DFT results

Crystal	Symmetry	Case	Method	Remark	Result
RhCl* → Rh* + Cl* on O-precovered Rh(211) (7.5 O/nm²)	-	1.07 nm² surface supercell	RPBE//rev-vdW-DF2	the barrier may be far too high, as the path may not begin at the reactant's lowest pose; the surface itself rearranges; the layer rearranges into a higher form than its reference, and a lower one may exist	activation energy of the reverse reaction from the separately adsorbed products 0.43 eV; transition-state energy relative to that on the clean surface, both referenced to the gas phase 1.08 eV
Si(111), with one H on each top Si atom, then modified (H replaced by F: 5.2 per nm²)	-	recoil ejection of SiF from the surface, kick along the outward normal to the group SiF as a whole, which has 3 Si-Si bonds to the surface and whose Si lies 1.62 Å below the highest atom, 1.15 nm² cell at 0 K, one trajectory after a recoil of 7.459 eV	r²SCAN molecular dynamics	-	outward z-displacement of SiF at time 10.3 fs 0.56 Å; outward z-displacement of SiF at time 20.8 fs 1.04 Å; outward z-displacement of SiF at time 34.3 fs 1.52 Å; outward z-displacement of SiF at time 52.3 fs 2.01 Å; outward z-displacement of SiF at time 76.3 fs 2.53 Å; outward z-displacement of SiF at time 106.3 fs 3.01 Å
gallium phosphide	F-43m, #216	Mg substituting for Ga at the (111) coherent twin boundary, rotational twin, -1 charge state, energy zero at its bulk site on the lower-energy side of the polar interface	PBEsol on rescaled r²SCAN geometries (VASP)	not checked against measurements; uncertain by about 0.005 eV from the potential step across the fault	E_site (hexagonal stacking, 1.2 Å from the fault midplane toward the anion face) -0.019 eV; E_seg (cubic stacking, 2.0 Å from the fault midplane toward the cation face) -0.016 eV
InCl3/α-Al2O3(0001) adsorption system, bare surface	-	molecular adsorption, coverage 0.73 nm⁻²	r²SCAN+rVV10	not checked against measurements; counts from the monomer, though the vapour can be largely dimers	adsorbate binding energy E_b (more negative = stronger binding) -5.04 eV
the reaction CNH2* → CNH* + H* on Mo(111)	-	-	RPBE//rev-vdW-DF2	-	forward barrier E_a,fwd, referenced to the adsorbed reactant 0.97 eV
surface decomposition of CH3NCH2* to CH2NCH2* + H* on the Si termination of NiSi2(111)	-	-	harmonic transition-state theory on RPBE//rev-vdW-DF2	-	log10 of the forward rate constant in s⁻¹ at 200 °C 4.0; log10 of the forward rate constant in s⁻¹ at 300 °C 5.4; log10 of the forward rate constant in s⁻¹ at 400 °C 6.4; log10 of the reverse rate coefficient in s⁻¹ per surface site at 300 °C, for unit coverages of the reacting species 9.3; reactive sticking coefficient at 300 °C (log10) -7.5
HF-dosed SiO2 (101) surface (α-cristobalite, initially 4.9 ≡Si-OH per nm², all single silanols) after adsorption of 1.2 HF per nm²	-	surface unit cell of 1.63 nm²	HSE06//r²SCAN+rVV10	-	E_v of the slab relative to E_vac -9.12 eV; E_CBM − E_vac of the slab -1.58 eV
a-InGaZnO (In:Ga:Zn = 2:2:1)	-	Zn atom (bonded to 4 O at 1.92 to 1.98 Å), quenched structure 1, no defects	r²SCAN with semicore states	such values missed their lab check; a learned potential made the glass	⁶⁷Zn NQCC (C_Q) 14.8 MHz
gas-phase reaction ScCp2(NCO) → ScCp2 + NCO	-	-	CCSD(T)//PBE0-D3(BJ)	not checked against measurements	reaction enthalpy for bond cleavage at 298 K 503.4 kJ mol⁻¹
gas-phase EI fragmentation MoO(NH2) + e⁻ → [Mo(NH2)]⁺ + O + 2e⁻	-	-	r²SCAN-D4//ωB97X-D3(BJ)	not checked against measurements	thermodynamic threshold energy at 0 K 13.41 eV
SiH3SiH2SiH2 adsorbed on the Si-terminated NbSi2(10-12) surface	-	-	rev-vdW-DF2	this method missed its lab check; some starts fell apart, so it may be short-lived	formation energy with SiH4(g) and H2(g) as reference states -1.70 eV
polar orthorhombic (Pca21) HfO2 with Al on 12.5% of the cation sites, Ti on 6.25% of the cation sites and compensating vacancies on 3.12% of the O sites	-	stress-free, one quasi-random Hf26Al4Ti2O62 cell, lowest unconstrained path found for polarization reversal in 32 formula units	r²SCAN+rVV10	the polar phase is strongly distorted	V/N_cation at the transition state 32.04 Å³; calculated energy band gap (at the transition state) 3.58 eV